Computed values

formula & case & functional & remark & impurity segregation energy with respect to a substitutional lattice site in bulk TiSi2 (negative if bound) [eV] \\
\hline
S substituting for Si at the coincidence interface of C54 TiSi2(001) with N-terminated wurtzite AlN(000-1) & substituting on the most compressed Si site, one solute atom per 0.79 nm², matched at 4:9 surface cells, rotated by 0.1°, AlN strained by 2.5% and 1.9%, with a the shortest axis and c the longest & r²SCAN & not checked against measurements; an idealized interface, with no sites tried inside the AlN & -0.28 \\
manganese substituted for silicon at the coherent interface between C54-phase TiSi2(001) and oxygen-terminated alpha-quartz SiO2(0001) & substituting on the most compressed Si site, one solute atom per 0.59 nm², matched at 1:1 surface cells, rotated by 0.1°, SiO2 strained by -2.9% and -3.4%, with a the shortest axis and c the longest & r²SCAN & not checked against measurements; an idealized interface, with no sites tried inside the SiO2 & -1.58 \\
Co replacing Si at the (101) twin boundary in C54-phase TiSi2 & Si replaced by the solute 2.0 Å from the plane of the boundary, one solute every 0.80 nm², axes a, b, c in order of increasing length & r²SCAN & not checked against measurements & -0.69 \\